Calculated properties

[TPSS] ordered Ba₀.₂₅Sr₀.₅Ca₀.₂₅S (Cmmm), -2% biaxial strain in the (001) plane: calculated band gap = 2.3 eV
[PET-OMAD-S (machine-learned potential)] Cu2B2S3Se (Pc): bulk modulus = 115 GPa
[r²SCAN0] ordered LiAl₀.₅Ga₀.₅S₀.₅Se₁.₅ (P1): calculated smallest direct gap = 4.802 eV
[r²SCAN] NiGaO₃ (P6₃/mmc): reflectance at 589 nm = 28.01 %, refractive index at 589 nm = 2.110, extinction coefficient at 589 nm = 1.432, refractive index at 193 nm = 1.316, extinction coefficient at 193 nm = 0.822
[OFR2] NaDyO2 (R-3m): mean Fermi velocity = 0.635 10⁵ m/s, spin polarisation near the Fermi level = -100 %, largest spin moment on one atom = 4.765 μB
[r²SCAN] Zr₆IrSb₂ (P6̄2m), +1.2% biaxial strain in the (0001) plane: strain normal to the (0001) plane = -0.988 %
[MACE-MPA-0 (machine-learned potential)] Mg₂ZnO₃ (I4/mmm), -1% biaxial strain in the (100) plane: energy relative to the unstrained cell = 2.055 meV/atom, mean in-plane stress, positive in tension = -3.383 GPa
[rev-vdW-DF2] ordered Hf₀.₇₅Zr₀.₂₅Se₀.₇₅Te₁.₂₅ (P3m1), at 4 GPa: calculated band gap = 0.0 eV
[r²SCAN] Ni3AuSn2 (P63/mmc), -0.75% biaxial strain in the (0001) plane: density of states within about 0.4 eV of the Fermi level = 0.498 states/eV per atom, energy relative to the unstrained cell = 1.846 meV/atom, mean in-plane stress, positive in tension = -2.253 GPa
[vdW-DF2] bcc Sr: density of states within about 0.2 eV of the Fermi level = 0.813 states/eV per atom, mean Fermi velocity = 3.639 10⁵ m/s, shear modulus (Hill average) = 11.81 GPa, Young's modulus (Hill average) = 28.84 GPa, elastic constant C11 = 26.07 GPa, elastic constant C12 = 12.77 GPa; vs experiment: Sr (Fm-3m): shear modulus 6.03 GPa, Young's modulus 15.7 GPa
[GGA-PBEsol] Bi₂YS₄I (C2/m): mean electron mass = 0.18 m_e
[PET-OMAD-S (machine-learned potential)] Hf3Zr2WN6 (P3m1): lowest optical phonon at the zone centre (negative if imaginary) = 60.52 cm⁻¹
[PBEsol+DMFT] Ta₄FeZn (P4/mmm): calculated band gap = 0.0 eV
[optPBE-vdW] Ti₃Ru₂Ir (I4/mmm), +2.4% biaxial strain in the (001) plane, other dimensions held: density of states within about 0.4 eV of the Fermi level = 1.027 states/eV per atom
[BLYP] Mn2Co3Zn (P-3m1): net moment = 1.3 μB/atom
[GGA-PBEsol] MgTe (F4̄3m), at 4.5 GPa: mean electron mass = 0.35 m_e